Computed values

## an extra Sn atom in amorphous Si2N2O, charge 0, mean over cells
r2SCAN+rVV10 on r2SCAN geometries results
remark: not checked against measurements; a learned potential made the glass; the guest binds to a flaw of the glass in some cells; an electronic state is unsure
diffusion barrier for 10 Å of travel starting at the global-minimum site: 4.46 eV

## interstitially incorporated Ni in amorphous TiO2, q = +2, mean over supercells
DD-PBE0 on r2SCAN geometries results
remark: not checked against measurements; a learned potential made the glass; a lower path may be missing; an electronic state is unsure
diffusion barrier for 10 Å of travel starting at the global-minimum site: 2.15 eV

## interstitially incorporated Rh in amorphous ZrO2, q = +1, mean over supercells
r2SCAN+rVV10 on r2SCAN geometries results
remark: not checked against measurements; a learned potential made the glass; an electronic state is unsure; a lower path may be missing
diffusion barrier for 10 Å of travel starting at the global-minimum site: 2.70 eV

## one additional Rh atom in an amorphous borosilicate network with four B atoms per 15 Si atoms, q = +1, mean over supercells
r2SCAN+rVV10 on r2SCAN geometries results
remark: not checked against measurements; the glass is a bond-switching model
diffusion barrier for 10 Å of travel starting at the global-minimum site: 0.59 eV

## an extra La atom in amorphous Y2O3, charge +3, mean over cells
PBEsol on r2SCAN geometries results
remark: not checked against measurements; a learned potential made the glass; may be too low, as a lower state was found; a lower path may be missing
diffusion barrier for 10 Å of travel starting at the global-minimum site: 4.47 eV

## interstitially incorporated Rh in amorphous GeSe, q = +1, mean over supercells
DFT-r2SCAN results
remark: not checked against measurements; a learned potential made the glass; a saddle is unconfirmed
diffusion barrier for 10 Å of travel starting at the global-minimum site: 2.27 eV

## a-SiO2 with one OH per six Si and one extra Y atom, q = +1, mean over supercells
PBEsol on r2SCAN geometries results
remark: not checked against measurements; the glass is a bond-switching model; a lower path may be missing; a saddle is unconfirmed
diffusion barrier for 10 Å of travel starting at the global-minimum site: 3.70 eV

## one excess Fe atom in organosilicate low-k dielectric (SiCOH) with 1/4 of bridges as CH2, q = 0, mean over supercells
HSE06 on r2SCAN geometries results
remark: not checked against measurements; the glass is a bond-switching model; charge or spin leaves the guest in some cells; an electronic state is unsure; a lower path may be missing
diffusion barrier for 10 Å of travel starting at the global-minimum site: 2.44 eV

## an extra Y atom in amorphous Si2N2O, charge +1, mean over cells
r2SCAN+rVV10 on r2SCAN geometries results
remark: not checked against measurements; a learned potential made the glass; the guest binds to a flaw of the glass in some cells; a lower path may be missing; the glass settles at the lowest site, which raises the barrier
diffusion barrier for 10 Å of travel starting at the global-minimum site: 4.89 eV

## an extra La atom in amorphous Nb2O5, charge +3, mean over cells
DFT-r2SCAN results
remark: not checked against measurements; a learned potential made the glass; a lower path may be missing; the glass settles at the lowest site, which raises the barrier
diffusion barrier for 10 Å of travel starting at the global-minimum site: 2.74 eV

## an extra Be atom in organosilicate glass (SiCOH) with two methyl groups to three Si, charge 0, mean over cells
r2SCAN+rVV10 on r2SCAN geometries results
remark: not checked against measurements; the glass is a bond-switching model; charge or spin leaves the guest in some cells; a lower path may be missing
diffusion barrier for 10 Å of travel starting at the global-minimum site: 3.36 eV

## an extra Y atom in phosphosilicate glass with one P to eight Si, charge +1, mean over cells
PBEsol on r2SCAN geometries results
remark: not checked against measurements; the glass is a bond-switching model; a lower path may be missing; charge or spin leaves the guest in some cells
diffusion barrier for 10 Å of travel starting at the global-minimum site: 4.38 eV

## interstitially incorporated Mo in amorphous La2Si2O7, q = +4, mean over supercells
HSE06 on r2SCAN geometries results
remark: not checked against measurements; a learned potential made the glass; a saddle is unconfirmed; a lower path may be missing
diffusion barrier for 10 Å of travel starting at the global-minimum site: 6.08 eV

## interstitially incorporated Ir in amorphous MgSiO3, q = +1, mean over supercells
PBEsol on r2SCAN geometries results
remark: not checked against measurements; a learned potential made the glass
diffusion barrier for 10 Å of travel starting at the global-minimum site: 2.34 eV

## interstitially incorporated W in amorphous Si3N4, q = +1, mean over supercells
HSE06 on r2SCAN geometries results
remark: not checked against measurements; a learned potential made the glass; charge or spin leaves the guest in some cells; an electronic state is unsure; a saddle is unconfirmed; the guest binds to a flaw of the glass in some cells; the glass settles at the lowest site, which raises the barrier
diffusion barrier for 10 Å of travel starting at the global-minimum site: 5.00 eV

## an extra Mo atom in hydrogenated amorphous silicon carbonitride (SiCN:H) with 21% H, charge +1, mean over cells
HSE06 on r2SCAN geometries results
remark: not checked against measurements; the glass is a bond-switching model; an electronic state is unsure; the guest binds to a flaw of the glass in some cells; charge or spin leaves the guest in some cells
diffusion barrier for 10 Å of travel starting at the global-minimum site: 4.42 eV

## interstitially incorporated Ru in amorphous TiSi2O6, q = +2, mean over supercells
PBEsol on r2SCAN geometries results
remark: not checked against measurements; a learned potential made the glass
diffusion barrier for 10 Å of travel starting at the global-minimum site: 2.26 eV

## interstitially incorporated Ti in amorphous SiO2, q = 0, mean over supercells
PBEsol on r2SCAN geometries results
remark: not checked against measurements; a learned potential made the glass; may be too low, as a lower state was found; a lower path may be missing; an electronic state is unsure; a saddle is unconfirmed
diffusion barrier for 10 Å of travel starting at the global-minimum site: 2.87 eV

## interstitially incorporated Li in amorphous HfSiO4, q = +1, mean over supercells
PBEsol on r2SCAN geometries results
remark: not checked against measurements; a learned potential made the glass
diffusion barrier for 10 Å of travel starting at the global-minimum site: 0.91 eV

## an extra Ir atom in amorphous TiO2, charge +3, mean over cells
DD-PBE0 on r2SCAN geometries results
remark: not checked against measurements; a learned potential made the glass
diffusion barrier for 10 Å of travel starting at the global-minimum site: 3.23 eV

## an extra Co atom in amorphous SiO2 of low density, charge +1, mean over cells
DD-PBE0 on r2SCAN geometries results
remark: not checked against measurements; the glass is a bond-switching model
diffusion barrier for 10 Å of travel starting at the global-minimum site: 0.69 eV